Computed values

We ran transition-state theory on HSE06-D3(BJ)//r²SCAN+rVV10 (no better than guessing on published processes) on the initial uptake of dichlorobis(cyclopentadienyl)hafnium with no inhibitor on amorphous MoO₃ surface (4.1 OH nm⁻²) representing the native oxide on Mo relative to the amorphous SiO₂ surface (4.1 OH nm⁻²) (precursor partial pressure 10 Pa) (remark: r2SCAN+rVV10 missed its lab check on sticking probabilities; first steps on ideal surfaces, not a film's selectivity; one patch of a glass that a learned potential made; the limits are for a further step that takes 1 s or no time; the reference surface relaxed to a lower form; the slab has a lower form; this approach missed its lab check on selectivity; uptake on SiO2 may be too low; uptake on oxidised Mo is rough) and found that its lower limit of the base-10 logarithm of the rate of uptake on oxidised Mo relative to that on SiO₂ at 150 °C is 0.0 and its upper limit of the common logarithm of the ratio of the uptake rate on oxidized molybdenum to that on SiO₂ at 150 °C is 1.8.